{"formula": "Zr2Mn4P3", "sg": "Amm2", "xc": "r²SCAN", "total magnetic moment per atom [μB per atom]": 1.44}
{"formula": "Na4Mn2O5 (sodium manganese oxide)", "sg": "Fddd, No. 70", "xc": "r²SCAN", "total magnetic moment per atom [μB per atom]": 0.00}
{"formula": "CaTi2O4 (calcium titanium oxide)", "sg": "Cmcm, No. 63", "xc": "GGA-PBEsol", "total magnetic moment per atom [μB per atom]": 0.00}
{"formula": "ZrV3O9 (zirconium vanadium oxide)", "sg": "C2, No. 5", "xc": "r2SCAN+U", "remark": "the magnetic order is undecided", "total magnetic moment per atom [μB per atom]": 0.08}